Simulation summary

monoclinic ZrV3O9 (zirconium vanadium oxide) (Cc, monoclinic) was studied in HSE06, where its theoretical energy band gap equals 2.03 eV.
Within r²SCAN, the (100) facet of tetragonal Sr4Sb2Te (I-42d, tetragonal) (remark: perhaps lowered by a distortion) is found to have an E_surf of 0.54 J m⁻².
The (110) facet of orthorhombic Ca23NiHf4O32 (calcium nickel hafnium oxide) (Cmmm, orthorhombic) was studied in r²SCAN, where its E_surf equals 0.82 J m⁻².
Ni13Pd2 (P-1) was studied in r²SCAN, where its modulus of elasticity in shear equals 65 GPa and its Young's modulus E equals 175 GPa.